DFT results

We ran r²SCAN on HSE06 geometries on a missing silicon atom next to a carbon atom occupying a silicon lattice site (VSi–CSi) in zinc-blende Si0.5Ge0.5 (F-43m) (an ordered alloy, charge -1, spin 1/2, about Cs symmetry) (remark: the ground state is unsure; may be spin-contaminated) and found that its total spin population on the C atoms is -0.02 electrons, its total spin population on the Ge atoms is 0.66 electrons and its total spin population on the Si atoms is 0.36 electrons.